[PET-MAD-S 1.6 (machine-learned potential)] Zr3Nb3C2N4 (P4mm, No. 99): VRH shear modulus G = 122.9 GPa, Hill Young's modulus EH = 309.4 GPa, elastic stiffness constant C11 = 375.5 GPa, elastic stiffness constant C12 = 195.6 GPa, elastic stiffness constant C13 = 86.58 GPa, elastic stiffness constant C33 = 437.5 GPa
[GGA-PBEsol] PbSi3C4 (Amm2, No. 38): cell volume per atom = 12.1 Å³/atom
[HSE] divanadium pentoxide (V2O5) (P-1, No. 2), +1% biaxial strain in the (100) plane: calculated VBM–CBM gap = 3.12 eV [expt.: unstrained V2O5 (Pmmn): band gap 2.1 eV]
[GGA-PBEsol] Zn3PBi (Pmm2, No. 25), +2.4% biaxial strain in the (001) plane: density of states within about 0.2 eV of the Fermi energy = 0.236 states/eV per atom, ⟨σ∥⟩ (tension positive) = 1.242 GPa
[PBE+D3(BJ)] Cd2PI (R3m, No. 160), -1.5% biaxial strain in the (0001) plane: unit cell dimension a = 4.304 Å, c = 22.79 Å, density ρ = 5.215 g cm⁻³, average nearest-neighbor distance = 2.592 Å, min. Cd–1NN distance = 2.450 Å, longest Cd–neighbour distance in the first coordination sphere = 2.490 Å
[PET-OMAD-S (machine-learned potential)] MoGeSi (I4mm, No. 107), +3% uniaxial strain along [110]: cell volume per atom = 14.3 Å³/atom
[GGA-PBEsol] Dy2IrNi (Fm-3m, No. 225): net spin moment = 2.41 μB per atom
[LDA] In2SbAs (P-4m2, No. 115), +3% biaxial strain in the (001) plane (remark: doubtful): elastic strain energy = 10.40 meV/atom